Crystal & Symmetry & System & Theory & Remark & Result & measured \\
\hline
YCBr & - & isolated sheet & rSCAN & - & DOS within ~0.4 eV of E_F 0.225 states/eV per atom & - \\
SnHgSe2 & Cm, no. 8 & isolated sheet, 2L & HSE06@PBE & - & calculated E_gap 1.39 eV & - \\
α-quartz BeF2 & P3121 & (0001) surface, 7.0 Å film & HSE06@PBE & - & calculated minimum vertical band gap 9.462 eV & - \\
Ag2HgSiTe4 & I-42m & (100) surface, 6.2 Å film & LDA & - & surface energy per unit area 0.48 J/m² & - \\
PtPdGe2 & Pmn21 & (100) surface, 5.5 Å film & PBE & - & surface energy per unit area 1.08 J/m² & - \\
TaNbVN3 & R3 & Hf substituting for Ta, 1 in 4 & PET-OMat-S (machine-learned potential) & - & substitution energy E_sub -0.55 eV & - \\
Mg4PBr5 & P-62m, no. 189 & (10-10) facet, 13.6 Å thin film & revPBE+D3(BJ) & doubtful: it includes the strain energy of another functional's geometry & surface energy per unit area 0.25 J/m² & - \\
HfZrTiN3 & Imm2 & (010) surface, 8.9 Å film & PET-MAD-S 1.6 (machine-learned potential) & - & surface energy per unit area 1.36 J/m² & - \\
InAlSe3 & R32, no. 155 & - & MACE-MPA-0 (machine-learned potential) & - & formation energy -0.58 eV per atom & - \\
Sn3SSe2 & P-3m1 & (10-10) surface, 7.2 Å film & PBE & - & E_vac − E_CBM 4.25 eV & - \\
boron arsenide & P63/mmc, no. 194 & isolated sheet, 1-layer-thick film & LDA & - & calculated minimum vertical band gap 0.748 eV & bulk BAs (F-43m): smallest direct gap 4.12 eV (298 K, ellipsometry) \\
alpha-boron & R-3m, no. 166 & neutral point defect B_i, 48 atoms/cell & r²SCAN & - & max. displacement of host atoms 0.121 angstrom & - \\
B2 ScAg & Pm-3m & (110) surface, 4.8 Å film & PBEsol & - & surface energy per unit area 1.28 J/m² & - \\
Cs3Mg3Br7Cl2 & C2/m, no. 12 & - & PBEsol & - & cell volume per atom 30.8 Å³ per atom & - \\
Ga2PSb & P-4m2 & neutral Ga-on-Sb antisite, under +1% of biaxial strain in the (001) plane, 32-atom cell & PBEsol & - & calculated energy gap between occupied and unoccupied states 0.000 eV & - \\
Ge2Si & P3m1, no. 156 & neutral point defect Si_Ge (site 8 of 8), 36-atom supercell, Si-rich conditions & PBE & - & E_f 0.02 eV & - \\